First-principles data

formula & symmetry & system & functional & result \\
\hline
CaZnSn & Cmc21 & - & BEEF-vdW & N(E) within ~0.4 eV of E$_F$ 0.136 states/eV per atom \\
Ag$_2$Ti & P6/mmm, no. 191 & - & DFT (LDA) & N(E) within ~0.4 eV of E$_F$ 0.826 states/eV per atom \\
rhombohedral Fe$_{17}$Y$_2$N$_3$ & R$\bar{3}$m, no. 166 & neutral V$_\text{Fe}$ defect (site 2 of 4), simulation box of 44 atoms & DFT (PBEsol) & N(E) within ~0.4 eV of E$_F$ 0.993 states/eV per atom; spin polarisation near the Fermi level -6.47 %; net μ$_{spin}$ per cell 67.99 μB; largest single-site spin moment (m$_{max}$) 2.531 μB \\
Al$_4$Au$_3$La$_2$Ge & C222, no. 21 & Si$_\text{Al}$ defect (site 3 of 3), 1 in every 12 substituted & DFT (PBEsol) & N(E) within ~0.4 eV of E$_F$ 0.385 states/eV per atom \\
Ag4Al3 & Cm & - & BLYP & N(E) within ~0.4 eV of E$_F$ 0.294 states/eV per atom \\
Nb$_2$CSb & R$\bar{3}$m, no. 166 & - & MGGAC & N(E) within ~0.4 eV of E$_F$ 0.596 states/eV per atom \\
NbHfCN & P3m1, no. 156 & Mo$_\text{Hf}$ defect (next to 6 N), x_Mo = 25% & SOGGA & N(E) within ~0.4 eV of E$_F$ 0.391 states/eV per atom \\
Al & I4/mmm, no. 139 & - & hybrid DFT (HSE06) & N(E) within ~0.4 eV of E$_F$ 0.343 states/eV per atom \\